formula	case	method	remark	result
α-cristobalite SiO2(101) surface with 4.9 single silanol groups per nm²	F atom (in ClF2; bonded to Cl; F-Cl 1.64 Å) of reacted ClF3 (split into ClF2HO (with OH from the slab, with no bond to the surface) and F (on Si)), adsorption density 0.61 nm⁻²	r2SCAN on r2SCAN+rVV10 geometries	other products may be lower; less sure, as electrons probably drifted into a level that the hole pulls down	Bader charge on core-ionised F, counting the hole's positive charge 0.13 e; number of electrons gained by the adsorbate on core-hole formation from Bader analysis, which overestimates the charge transfer 0.33
a-Si3N4 with 4.3 NH2/nm² and 4.3 NH/nm²	F atom (bonded to Si of the surface) of reacted MoF6 (split into F5Mo (on N) and F (on Si)), adsorption density 0.86 nm⁻²	r2SCAN on r2SCAN+rVV10 geometries	one small patch, and a learned potential made the glass; the surface is metastable, as it has a lower form; other products may be lower	ground-state Bader charge of F -0.85 e; Bader charge on core-ionised F, counting the hole's positive charge -0.03 e; number of electrons gained by the adsorbate on core-hole formation from Bader analysis, which overestimates the charge transfer 0.02
bare (-111) surface of monoclinic HfO2	F atom (bonded to Mo; F-Mo 1.84 Å) of intact adsorbed MoF6, adsorption density 0.76 nm⁻²	r2SCAN on r2SCAN+rVV10 geometries	at best metastable, as a reacted form is lower	ground-state Bader charge of F -0.52 e
amorphous Al2O3 surface at a coverage of 7.2 F atoms per nm²	F atom (bonded to B) of intact adsorbed BF3, adsorption density 0.90 nm⁻²	r2SCAN on r2SCAN+rVV10 geometries	one small patch, and a learned potential made the glass; the surface is metastable, as it has a lower form; a bond of the surface opens	ground-state Bader charge of F -0.82 e; Bader charge on core-ionised F, counting the hole's positive charge 0.01 e; number of electrons gained by the adsorbate on core-hole formation from Bader analysis, which overestimates the charge transfer 0.14
clean Si(100)-p(2×2) surface with asymmetric dimers	F atom (bonded to C, and to Si of the surface) of intact adsorbed CH3F, adsorption density 0.85 nm⁻²	r2SCAN on r2SCAN+rVV10 geometries	-	ground-state Bader charge of F -0.72 e
bare Mo(110) slab	F atom (in F3Si; bonded to Si) of reacted SiF4 (split into F3Si (on Mo) and F (on Mo)), adsorption density 0.89 nm⁻²	r2SCAN on r2SCAN+rVV10 geometries	other products may be lower	ground-state Bader charge of F -0.84 e; Bader charge on core-ionised F, counting the hole's positive charge -0.06 e; number of electrons gained by the adsorbate on core-hole formation from Bader analysis, which overestimates the charge transfer 0.63